According to PBEsol, NbMn3Ga2C2 (space group P3m1, no. 156) (NSP calculation) has a D(E) averaged from about 0.4 eV below to about 0.4 eV above EF of 1.028 states/eV per atom and an energy referenced to the solution from a ferromagnetic initial guess of 118.7 meV per Mn atom.
According to r2SCAN+rVV10, Hf4S6SeTe (space group P3m1, no. 156) has a D(E) averaged from about 0.4 eV below to about 0.4 eV above EF of 0.192 states/eV per atom.